DFT results

Q: What does ωB97M-V/SMD//B3LYP-D4 with no outer waters give for [TaO(C3H2O4)(OH)2(H2O)]- (solvent: water) (distorted octahedral, singlet, ligand bound by 2 carboxyl O; ligand, in any protonation state: malonate)?
A: The Wiberg bond order from Ta to the ligand's carboxyl O is 0.48, the Wiberg bond order from Ta to oxo is 1.73, the lowest Wiberg bond order from Ta to hydroxide is 0.81, the highest Wiberg bond order from Ta to hydroxide is 0.82 and the Wiberg bond order from Ta to water is 0.19.